First-principles data

Crystal, Space group, System, Theory, Remark, Valence band maximum below the vacuum level [eV]
CdZnO2, Pmc21, "(010) surface, 6.0 Å film", GGA-PBEsol, -, 6.10
beta-Ge3N4(0001) slab, "P6_3/m, No. 176", 4.6 Å film, GGA-PBEsol, -, 6.14
hydrophilite (CaCl2), -, "(010)-oriented surface, 9.7 Å film", HSE06@PBE, -, 8.79
GaAlP2, P3m1, "(11-20) surface, 3.8 Å film", HSE06@PBE, -, 6.34
SnF2(001) slab, "P4_12_12, No. 92", 10.6 Å film, r²SCAN, -, 5.85
GeBi2Te4, "R3m, No. 160", "sheet, 1 layer", r²SCAN, doubtful, 4.76
ZnS2(001) slab, "Pa-3, No. 205", 6.0 Å film, GGA-PBE, -, 5.23
CaInAlO4(11-20) slab, "R3m, No. 160", 6.8 Å film, GGA-PBE, -, 5.13
InGaPAs(11-20) slab, "R3m, No. 160", 10.4 Å film, GGA-PBE, -, 5.07
WMoTe3Se, -, sheet, GGA-PBEsol, doubtful, 5.05
MoSeTe, "P3m1, No. 156", "sheet, 2 layers", HSE06@PBE, -, 4.37
MgSnN2(11-20) slab, "P3m1, No. 156", 6.9 Å film, GGA-PBE, -, 5.14